At the HSE06 level, a defect pair of a C substitutional on Si and a Hf substitutional on Si (C_Si–Hf_Si) in beta-silicon nitride (charge -1, spin 1/2, about Cs symmetry, nucleus: N with 3 Si at 1.73 to 1.75 Å, 3.84 Å from the atom with the most spin, mean of 2 alike) shows a nitrogen-14 hyperfine interaction tensor eigenvalue closest to zero of 6.12 MHz, a ¹⁴N HFC principal value Aii (second largest in magnitude) of 6.15 MHz, a principal ¹⁴N hyperfine coupling constant of largest magnitude of 7.32 MHz and a part of the ¹⁴N hyperfine constant a_iso due to core-electron spin polarization of -0.21 MHz. At the r²SCAN level, one P atom captured by the Al monovacancy in niobium trialuminide (NbAl3) in #139 (minimum-energy V_Al site, local environment of P: 8 Al, 4 Nb) (remark: not checked against measurements; includes the vacancy's move to another kind of site) shows a binding energy of interstitial phosphorus to the vacancy excluding ZPE (positive for attraction) of 5.85 eV and an E_bind(P_i–vacancy) incl. ZPE (attraction positive) of 5.87 eV. According to rev-vdW-DF2, the band of the bend of CH bonded to two C and Pt (mixed with the C-C stretch of CH bonded to two C and Pt; the highest in wavenumber of 7 such; one mode per cell) at the reacting site after the step Pt(MeCp)Me3 → Pt(MeCp)Me2* + Me* on Ru(0001), with a quarter layer of O in hcp hollows (2×2) (1.0 nm² cell) (remark: not checked against measurements; the product may have lower forms) has an out-of-plane IR intensity per cell of 0.0 km/mol. According to HSE06, O_i near the a-Al2O3/a-In3GaZn2O8 interface (2.6 Å inward from interface 2 in amorphous In3GaZn2O8, bonded to 1 O + 1 Zn at q = +1 and to 1 Ga + 1 In + 1 Zn at q = -2) (remark: one site in one model; its depth differs with its charge; this method missed its lab check) has an isotropic HFCC (17O) of the atom with the largest spin population, charge state -1 of -42.2 MHz. According to r²SCAN, Rh diffusion via vacancies in cobalt disilicide (CoSi2) in #225 (substitutional on the Co site, paired with V_Co) has a q_Bader(Rh) at the transition state of -1.56 e, a transition-state rhodium magnetic moment of 0 Bohr magnetons, a relaxation volume at the saddle point of 9.4 Å^3, a shortest Rh-Si interatomic distance at the saddle point of 2.37 Å and a shortest Rh-Co interatomic distance at the saddle point of 2.75 Å. At the PBEsol ΔSCF on r2SCAN+rVV10 geometries level, an F atom (bonded to Mo; one of 3 alike) of intact adsorbed MoF6 on amorphous HfO2 with 6.7 F per nm² (coverage 0.84 per nm²) (remark: not checked against measurements; one small patch, and a learned potential made the glass; the surface is metastable, as it has a lower form; a bond of the surface opens; less sure, as electrons probably drifted into a level that the hole pulls down) shows an EB(F 1s) − EB(F 1s, F bonded to Mo in MoF6 gas) of -2.49 eV. At the transition-state theory on RPBE with r2SCAN+rVV10's prefactor level, a single chromium adatom at a close-packed step of Al(100) (remark: the same calculation in r2SCAN+rVV10 missed its lab check on barriers; the prefactor is assumed, and may be tenfold off) shows a frequency per pathway of exchange descent at the step edge at 25 °C of 5.8e+07 s⁻¹, a frequency per pathway of exchange descent at the step edge at 100 °C of 5.5e+08 s⁻¹, a frequency per pathway of exchange descent at the step edge at 250 °C of 7.3e+09 s⁻¹ and a frequency per pathway of exchange descent at the step edge at 400 °C of 3e+10 s⁻¹. According to PBE0-D4//rev-vdW-DF2, gaseous Ga2(C2H6NO)2(Et)4 in the saturated vapor over solid Ga2(C2H6NO)2(Et)4 (C2H6NO has SMILES NCC[O-]) (molecular crystal, space group P21/c, 2 formula units per primitive cell, hypothetical packing copied from the Al analogue) (remark: the same calculation in rev-vdW-DF2 missed its lab check on differences between like compounds; melting and decomposition are ignored; this method overstates metal-organics' vapor pressures, on average over tenfold; the molecule's bonding changes as it leaves the crystal) has a yi at T_sat(1 Torr) of 0.94. According to HSE06 on r2SCAN+rVV10 geometries, Sc-doped antipolar orthorhombic Pbca HfO2 with 12.5% Sc on the cation sites and 3.12% charge-compensating O vacancies on the O sites (epitaxial constraint: polar phase (111), biaxial strain -2%, orientation of lowest energy for this phase, 1 SQS, Hf28Sc4O62) (remark: not checked against measurements) has a calculated energy band gap (counting any defect levels) of 5.45 eV. According to PBEsol ΔSCF on r2SCAN+rVV10 geometries, a C atom (bonded to 3 H and C; one of 2 alike) of intact adsorbed SiMe3(NEt2) on W(110) (clean surface) (adsorbed at a surface density of 0.88 × 10¹⁴ per cm²) (remark: its lab check passed, but had no case like this; the hole is probably overscreened in this small cell; a charge-transfer final state, so the main line may lie higher) has a C 1s binding energy (referenced to the Fermi level, calibrated to one measured line) of 285.42 eV. At the HSE06 level, Tc on the Zn site in wurtzite zinc monoxide in No. 186 (charge state +3, S = 1, approximately C_3v symmetry) shows a combined contribution of all oxygen atoms to the net spin magnetisation of 0.41 electrons, a combined contribution of all technetium atoms to the net spin magnetisation of 1.53 electrons and a combined contribution of all zinc atoms to the net spin magnetisation of 0.05 electrons. According to PW6B95-D3(BJ)//ωB97X-D3(BJ), the gas-phase ligand exchange Rh(Me-amd)(CO)2 + GeH4 → RhH(CO)2 + GeH3N(C(CH3)(NCH3))(CH3) (Me-amd: N,N'-dimethylacetamidinate) (remark: not checked against measurements) has a H(products) − H(reactants) at 298 K of 119.8 kJ mol⁻¹.